First-principles data

crystal, space group, case, theory, remark, result
F₃InMn, C2/m, -, r2SCAN+rVV10, not the ground state; doubtful: it includes the strain energy of another functional's geometry, enthalpy of formation -2.4 eV atom⁻¹
B2 AlRu, Pm3̄m, -, v2-sregTM, doubtful, density of states within about 0.4 eV of the Fermi energy 0.709 states/eV per atom
CaLi₄P₂, C2/m, -, PET-OMat-S (machine-learned potential), -, cell volume per atom 17 Å³ per atom
GaIr₄La₂Si₃, C222, "substitutional gadolinium impurity at the lanthanum site (Gd_{La}), 1 in 6", MACE-MPA-0 (machine-learned potential), -, energy of substitution -0.1 eV